Calculated properties

1. BeO₂ (space group Pa3̄, no. 205): PBEsol (remark: doubtful) hole effective mass mh* harmonically averaged over directions 1.047 m_e